Computed values

Formula  Space group  Theory  Bulk elastic modulus [GPa]
BaMgAg2Al  C2  PET-OMAD-S (machine-learned potential)  45